Computed values

DFT (r2SCAN) gives Zr2Pt2In in P42/mnm an electric field gradient (EFG) Vzz at indium nuclei of 8.30 ×10²¹ V/m², an In quadrupolar asymmetry parameter ηQ of 0.00, an In quadrupolar coupling constant CQ (absolute value) of 155 MHz and a position of the highest-frequency peak in the indium NQR spectrum of 25.8 MHz.

DFT (r2SCAN) gives Ba2Mg2Ag in C2/c an electric field gradient (EFG) Vzz at barium nuclei of -4.35 ×10²¹ V/m², a Ba quadrupolar asymmetry parameter ηQ of 0.67, a Ba quadrupolar coupling constant CQ (absolute value) of 24.8 MHz, a position of the highest-frequency peak in the barium NQR spectrum of 13.3 MHz, an electric field gradient (EFG) Vzz at magnesium nuclei of 0.57 ×10²¹ V/m² and a Mg quadrupolar asymmetry parameter ηQ of 0.57.